rutile NiF2 (P42/mnm)
functional: HSE06
calculated band gap: 5.94 eV
observed: band gap = 9.0 eV

AlInS3 (Cm), under uniaxial strain of -3% in the [010] direction
functional: B3LYP
calculated band gap: 2.04 eV